trimolybdenum silicide (Pm$\bar{3}$n, #223), point defect B$_{i}$, another low site, B next to 5 Mo and 2 Si, 1.51 Å from the nearest ideal Mo site by r2SCAN => d$_{min}$(B-Mo) 1.94 angstrom, d$_{min}$(B-Si) 2.23 angstrom
HfO$_{2}$(001) (monoclinic, fluorinated, bridging F: 7.6 nm⁻²), B atom (bonded to 4 H and B; 1.8 Å above the adsorbate-free surface's top heavy atom) of intact adsorbed B2H6, coverage 0.95 per nm² by HSE06 ΔSCF on r2SCAN+rVV10 geometries (remark: its lab check passed, but had no case like this; one of several forms of this termination; the surface is metastable, as it has a lower form; at best metastable, as a reacted form is lower) => B 1s core-level binding energy (CLBE, from the surface's pre-adsorption vacuum level, aligned to one measured peak) 196.35 eV
In-Zn-O in the amorphous phase (In:Zn at. ratio 1:1), O atom (neighbours Zn at 1.90 Å (which has 4 O), Zn at 1.95 Å (4 O), Zn at 1.99 Å (4 O), In at 2.25 Å (5 O); 2.86 Å from the defect) at interstitial H (charge -1; as H on metal; nearest metals In at 1.8 Å, In at 2.7 Å, Zn at 2.9 Å, In at 2.9 Å and Zn at 3.5 Å) by HSE06 ΔSCF on r2SCAN geometries (remark: not checked against measurements; a learned potential made the glass; the structure isn't a minimum in HSE06; usually not the lowest form at this charge; without the cell's charged background, about 0.2 eV higher per unit of positive charge) => O 1s core-level binding energy shift relative to the O average in the defect-free film -0.12 eV
Si2N2O (Cmc21), B on Si's site, net spin 1 μB at charge 0 and 0 μB at charge -1 by r2SCAN (remark: such values missed their lab check) => effective phonon frequency ħΩ for charge state 0 in the 0/-1 configuration coordinate diagram 51 meV, relaxation energy in charge state -1, from the equilibrium geometry of charge state 0 0.60 eV, Huang–Rhys factor in charge state -1, starting from the geometry of charge state 0 7.3, effective phonon frequency ħΩ for charge state -1 in the 0/-1 configuration coordinate diagram 66 meV, emission FWHM at 0 K for electron capture in charge state 0 0.58 eV
Ga-Zn-O in the amorphous phase (Ga:Zn at. ratio 1:5), O atom (of a hydroxyl; neighbours Zn at 2.01 Å (which has 4 O), Zn at 2.05 Å (4 O), Zn at 2.16 Å (4 O); H at 1.002 Å; 1.0 Å from the defect) at interstitial H (charge +1; as a hydroxyl; nearest metals Zn at 2.3 Å, Zn at 2.3 Å, Zn at 2.4 Å, Zn at 2.6 Å and Zn at 2.9 Å), 1 eV broadening, energy scale calibrated to ZnO's measured peak by r2SCAN with a full core hole (remark: such values missed their lab check; a learned potential made the glass) => O K-edge absorption onset at a cross section of 0.25 Mb 533.70 eV, E$_{centroid}$ (O K-edge XAS, 528–548 eV) 539.24 eV, O K-edge XAS peak position (1st of 3 peaks) 535.8 eV, photon energy of O K-edge absorption peak 2 of 3 538.9 eV, O K-edge absorption peak energy (3rd of 3 peaks) 545.3 eV
reaction NiCp2* + H* → Ni(Cp)* + CpH* on Al-terminated Ni2Al3(10-11) by optB88-vdW//rev-vdW-DF2 (remark: the same calculation in rev-vdW-DF2 missed its lab check; the path may rise further; only an estimate, as no saddle converged) => E$_{TS}$ − E$_{IS}$, with the reactants adsorbed separately as the initial state 1.91 eV
amorphous oxide with a metal composition of In:Ga:Zn = 2:1:3, O atom (bonded to 1 In, 1 Ga and 1 Zn at 1.84 to 2.08 Å), defect-free, quenched sample 5 by r2SCAN with semicore states (remark: such values missed their lab check; a learned potential made the glass) => nuclear quadrupole coupling constant C_Q of ¹⁷O 4.86 MHz
clean In$_{0.5}$Ga$_{0.5}$As(110) surface, F atom (in F3S, which has no bond to the surface; bonded to S; F-S 1.57 Å; one of 2 alike) of reacted SF6 (split into F3S (with no bond to the surface), F (on In), F (on As) and F (on Ga)), coverage 0.69 per nm² by r2SCAN ΔSCF on r2SCAN+rVV10 geometries (remark: not checked against measurements; the alloy is an ordered stand-in; other products may be lower; less sure, as electrons probably drifted into a level that the hole pulls down; a charge-transfer final state, so the main line may lie higher) => F 1s binding energy shift relative to F bonded to S in gas-phase SF$_{6}$ -1.95 eV, final-state relaxation contribution to the F 1s chemical shift from fluorine bonded to sulfur in the free SF$_{6}$ molecule -2.56 eV
α-Al2O3 (R-3c), interstitial Al, net spin 1 μB at charge +2 and 0 μB at charge +1 by DD-r2SCAN (remark: one charge is never the lowest (negative U); such values missed their lab check) => vertical emission energy for radiative electron capture at charge state +2 0.71 eV, E$_{abs}$ for electron photoemission to the conduction band from q = +1 (vertical) 4.71 eV, E$_{em}$^vert (h⁺ capture, initial q = +1) 5.44 eV, vertical optical ionization energy, hole to the valence band, initial charge state +2 9.44 eV
heavily doped CdTe (F-43m) with 3.12% substitution of Te by Br ([Br] = 4.5×10²⁰ cm⁻³), periodic array of neutral dopants, at the undoped r2SCAN+rVV10 lattice, no spin-orbit coupling by LAK on r2SCAN geometries (remark: the same calculation in HSE06 missed its lab check; the sampled k-points may miss some valleys) => optical band gap widening (undoped host, same electron concentration, jellium background) 1.075 eV, Drude effective mass of the pure host with as many conduction electrons on a homogeneous positive background 0.356 m_0, unscreened plasma frequency of the undoped host with the same number of electrons in a jellium background 1.32 eV
Ga-Zn-O in the amorphous phase (Ga:Zn at. ratio 1:1), O atom (bonded to 3 Ga; 2.49 Å from the defect) at an O vacancy with one H 2.4 Å away (charge -1; as H on metal; the missing O was bonded to 1 Ga and 2 Zn; the metals nearest to the vacant site are Ga at 1.4 Å, Zn at 1.6 Å, Zn at 1.7 Å, Ga at 3.3 Å and Ga at 3.4 Å) by r2SCAN (remark: not checked against measurements; a learned potential made the glass; metals trap two of the electrons; without the cell's charged background, about 0.2 eV higher per unit of positive charge; with the core hole its sign may differ) => initial-state chemical shift of the O 1s binding energy from its mean in the defect-free film 0.21 eV, O 1s BE shift (initial state only, same atom, defective minus pristine) -0.57 eV
reactant complex of the gas-phase oxidative addition Rh(C2H4)(acac) + PH3 → RhH(C2H4)(acac)(PH2), singlet; acac: acetylacetonate by ωB97X-D3(BJ) => P–H separation for the bond that undergoes scission in the reaction 1.41 angstrom, Mayer bond order for the phosphorus–hydrogen bond that undergoes cleavage in the reaction 0.94, Rh-P internuclear distance for the bond formed in going from reactants to products 2.19 angstrom, Mayer bond order (MBO) of the Rh–P bond created during the reaction 0.96, Rh-H internuclear distance for the bond formed in going from reactants to products 3.13 angstrom, Mayer bond order (MBO) of the Rh–H bond created during the reaction 0.00
In-Ga-O in the amorphous phase (In:Ga at. ratio 1:1), O atom (bonded to 1 In and 2 Ga; 3.25 Å from the defect) at an O vacancy holding one H (charge +1; as H on metal; the missing O was bonded to 2 In and 1 Ga; nearest metals Ga at 1.7 Å, In at 2.2 Å, In at 2.3 Å, In at 3.6 Å and In at 3.7 Å) by r2SCAN (remark: not checked against measurements; a learned potential made the glass; without the cell's charged background, about 0.2 eV higher per unit of positive charge; with the core hole its sign may differ) => initial-state chemical shift of the O 1s binding energy from its mean in the defect-free film 0.38 eV, O 1s BE shift (initial state only, same atom, defective minus pristine) 0.03 eV
(CH$_{3}$)$_{3}$CNH$_{2}$(ads) → CH$_{3}$C(CH$_{2}$)(CH$_{3}$)NH$_{2}$(ads) + H(ads) on Ir(111) with 1.9 nm⁻² of preadsorbed hexafluoroacetylacetonate, 1.61 nm² cell, hfac: hexafluoroacetylacetonate by RPBE//rev-vdW-DF2 (remark: any barrier to entering the layer is left out) => saddle-point energy with respect to the gaseous reactant 1.00 eV
parallel bilayer of WSi$_{2}$N$_{4}$ sliding from AbBcBbA BcCaCcB to AbBcBbA CaAbAaC stacking, at -4% biaxial strain, sites lettered from the bottom, anions in capitals by LDA (remark: not checked against measurements; the LDA lacks long-range dispersion) => interlayer binding energy per unit area 8.84 meV/Å^2
scission of the Si-O bond of SiF-O by H$_{3}$PO$_{4}$ in aqueous solution, at a corner of the Si$_{6}$O$_{9}$ prism cluster (a model of SiO$_{2}$), on the edge joining its two triangular faces, with H on all other corners, 3 further explicit waters, etchant at 1 mol/L, associative path by PBE0-D3(BJ)/SMD//B3LYP-D4 (remark: this method missed its lab check; in ωB97M-V/SMD it lies below a neighboring minimum, so is no barrier from that side) => free energy of the H-transfer transition state TS3 relative to the isolated reactants at 25 °C 66.6 kJ mol⁻¹
reactant complex of the gas-phase oxidative addition Ir(C2H4)(acac) + CH3OH → IrH(C2H4)(CH3O)(acac), singlet; acac: acetylacetonate by PBE0-D3(BJ)//ωB97X-D3(BJ) (remark: not checked against measurements) => H − H(separated reactants) at 298 K -118.7 kJ mol⁻¹
amorphous In-Ga-Zn oxide (In:Ga:Zn = 1:2:1), O atom (bonded to 1 In, 1 Ga and 1 Zn at 1.81 to 2.48 Å), defect-free, quenched sample 6 by LAK on r2SCAN geometries (remark: such values missed their lab check; a learned potential made the glass) => nuclear quadrupole coupling constant C_Q of ¹⁷O -4.15 MHz
oxygen vacancy in amorphous Ga–Zn–O (Ga:Zn = 5:1), 174-atom sample no. 5 by HISS + transition-state theory with r2SCAN prefactors (remark: a learned potential made the glass; not checked against measurements; corrected for the glass's own relaxation) => defect diffusivity at 100 °C in charge state +2, as log10(D in cm²/s) -21.4, defect diffusivity at 200 °C in charge state +2, as log10(D in cm²/s) -17.3, defect diffusivity at 300 °C in charge state +2, as log10(D in cm²/s) -14.7, defect diffusivity at 400 °C in charge state +2, as log10(D in cm²/s) -12.8
bare InP(110), etch step XeF2(g) → 2 F (each on 1 In) + Xe (near the surface, with no covalent bond to it) (XeF2 breaking its Xe-F bond), 1.47 nm² cell by r2SCAN+rVV10 => F-Xe separation at the saddle point (bond broken in the reaction) 2.36 angstrom, lower bound on ν‡, the imaginary frequency at the saddle point 151 cm-1
anatase titanium(IV) oxide, point defect N$_{i}$, in the lowest form on its migration path by HSE06 (remark: not checked against measurements) => lowest of the three principal elastic dipole components, charge -1, Fermi level pinned to the VBM (positive = lattice dilation) 3.7 eV, P$_{2}$ (principal elastic dipole components ordered P$_{1}$ ≤ P$_{2}$ ≤ P$_{3}$, positive = expansive), q = -1, E$_{F}$ = E$_{VBM}$ 5.1 eV, elastic dipole tensor, max. principal value (q = -1, E$_{F}$ at VBM, > 0 for expansion) 7.1 eV
titanium disilicide (Fddd, #70), freestanding 0.87 nm (111) film, with a the shortest axis and c the longest, 14 atomic layers, both faces Si-terminated and cut 0.28 Å above the next Si layer, with 4.4 F atoms/nm² adsorbed in an ordered layer on the top face, 300 K, current along [10-1] by r2SCAN (remark: not checked against measurements; for the clean film: partly reconstructed from the ideal cut) => ballistic conductance normalized to the clean-film value in the same crystallographic direction 0.865
4H-carborundum, N$_{C}$–V$_{C}$ center, on the hexagonal site of C and the quasi-cubic site of C, net spin 1 μB at charge +2 and 0 μB at charge +1 by DD-r2SCAN (remark: the pair isn't bound at some charges) => (2+/+) defect level above the top of the valence band 1.51 eV, (2+/+) defect level below the bottom of the conduction band 1.99 eV
reaction Mo(N(CH3)2)2N* → Mo(N(CH3)2)2* + N* on Mo/N-terminated β-Mo2N(001) by RPBE//rev-vdW-DF2 => E$_{TS}$ − E$_{IS}$, with the adsorbed reactant as initial state 1.48 eV